| crystal | functional | remark | 0 K thermochemical threshold energy [eV] |
|---|---|---|---|
| gas-phase ion-pair formation e⁻ + MgMe → Mg⁺ + CH3⁻ + e⁻ | r2SCAN-D4//ωB97X-D3(BJ) | not checked against measurements | 8.65 |
| gas-phase dissociative ionization e⁻ + InMe3(CO) → InMe3⁺ + CO + 2 e⁻ | r2SCAN-D4//ωB97X-D3(BJ) | not checked against measurements | 7.97 |